DFT results

STF-type SiO2 (252 K, 8 bar)
functional: PBE-D3(BJ)
energy with respect to the quartz polymorph: 10.8 kJ/mol per T

AlPO4 of zeolite framework type ATO at a temperature of 315 K and a pressure of 4 bar
functional: PBE-D3(BJ)
energy with respect to the quartz polymorph: 8.06 kJ/mol per T